First-principles data

With r2SCAN, we obtain for Lu2Mo3O12 (C2/c) (300 K) a phonon frequency at which cumulative κ_lat reaches 50% of the total of 50 cm-1 and a phonon frequency at which cumulative κ_lat reaches 90% of the total of 293 cm-1.